DFT results

r²SCAN gives a Ga atom (bonded to 4 O; 3.94 Å from the defect) at interstitial H (charge +1; as a hydroxyl; nearest metals Ga at 2.3 Å, Zn at 2.5 Å, Zn at 2.5 Å, Ga at 2.9 Å and Ga at 3.1 Å) in a-Ga-Zn-O (cation ratio Ga:Zn = 2:1) (remark: not checked against measurements; a learned potential made the glass; without the cell's charged background, about 0.2 eV higher per unit of positive charge; with the core hole its sign may differ) an initial-state ΔBE(Ga 1s) vs. the Ga mean in the defect-free film of -0.07 eV and an initial-state ΔBE(Ga 1s) vs. the same atom without the defect of 0.04 eV.
HSE06 gives a silver-on-aluminum substitution in alpha-Al2O3 (R-3c, rhombohedral) (charge +1, spin 1/2, about C1 symmetry, nucleus: O with 3 Al at 1.87 to 1.99 Å and 1 Ag at 1.97 Å, 1.97 Å from the atom with the most spin, mean of 2 alike) a ¹⁷O principal hyperfine coupling constant (smallest in magnitude) of -6.49 MHz, an intermediate-magnitude principal value of the ¹⁷O hyperfine tensor of -6.58 MHz, a largest-magnitude principal value of the ¹⁷O hyperfine tensor of -32.4 MHz and a core correction A_1c to the ¹⁷O Fermi-contact hyperfine coupling of 6.59 MHz.